First-principles data

With a search for surface states (r2SCAN), we obtain for half-Heusler HfIrSb (remark: may differ on a face or cut of like energy) a theoretical portion of the bandgap spanned by surface states of 1.19 eV, a theoretical extent of occupied surface states into the band gap of 0.25 eV and a theoretical extent of unoccupied surface states into the band gap of 0.94 eV.

With HSE, we obtain for Mg2PdGeO6 (R3) a theoretical minimum vertical gap between the valence and conduction bands of 3.85 eV.